Calculated properties

Compound  Space group  Method  Average electron effective mass [m₀]
CdRb$_{2}$P$_{2}$S$_{6}$  P2$_{1}$/c, #14  r²SCAN+rVV10  0.88
U$_{3}$LiNa$_{3}$S$_{8}$  R$\bar{3}$m, #166  r²SCAN  5.30
CoAgKBr$_{4}$  I$\bar{4}$, #82  r²SCAN+U+rVV10  26.00
AlRhF6  R-3  r²SCAN  6.30
In$_{2}$Te$_{5}$  C2/m, #12  r²SCAN+rVV10  0.35
SnCu$_{2}$Tl$_{2}$Br$_{6}$  C2/m, #12  r²SCAN+rVV10  0.43
LaSc3(BO3)4  C2/c  r²SCAN  41.00
FeMg$_{2}$BaH$_{8}$  P$\bar{3}$m1, #164  r²SCAN  0.79
C10H16N4O5  C2/c  r²SCAN+rVV10  29.00
C12H12Ho2N2O16  P-1  r²SCAN+rVV10  8.50
Ruddlesden-Popper Zr$_{3}$Ba$_{4}$S$_{10}$  I4/mmm, #139  r²SCAN+rVV10  0.30
MnICl  P21/m  r²SCAN+U+rVV10  1.90
CeLaCs$_{2}$Se$_{4}$  P$\bar{3}$m1, #164  r²SCAN+rVV10  6.20
Cs$_{3}$Ge$_{2}$Br$_{5}$Cl$_{2}$  I4/mmm, #139  r²SCAN+rVV10  0.24
CuP$_{4}$S$_{3}$Br  P$\bar{1}$, #2  r²SCAN+rVV10  3.40
CaBa$_{5}$Te$_{6}$  C2/m, #12  r²SCAN+rVV10  0.39
RbTl4Cl5  Immm  r²SCAN+rVV10  0.62
TiRbSeS$_{2}$  P$\bar{1}$, #2  r²SCAN+rVV10  1.80
EuO2  C2/m  r²SCAN  14.00
C$_{5}$H$_{6}$NO$_{7}$V$_{3}$  P2$_{1}$, #4  r²SCAN+rVV10  47.00
FeGeO3  C2/c  r²SCAN+U  0.38
TiIn$_{3}$Mg$_{2}$S$_{8}$  R$\bar{3}$m, #166  r²SCAN  0.94
HgSiF$_{6}$  R$\bar{3}$, #148  r²SCAN  0.71
Cu$_{2}$Mg$_{2}$Ba$_{3}$P$_{4}$  P$\bar{3}$m1, #164  r²SCAN  0.77